Simulation summary

Bi1 Br2 F2 Na1 (P4mm) / SevenNet-l3i5 (machine-learned potential) / volume: 19.8 Å³/atom
Fe2 Ni5 Pt1 (Pmmm), -3% biaxial strain in the (001) plane / PET-OMat-S (machine-learned potential) / volume: 11.3 Å³/atom
Ag1 Au1 (R3̄m) / WC / volume: 17.1 Å³/atom
Ga1 K1 Se2 (I4̄2d), +2.4% biaxial strain in the (001) plane / PET-MAD-S 1.6 (machine-learned potential) / volume: 29.3 Å³/atom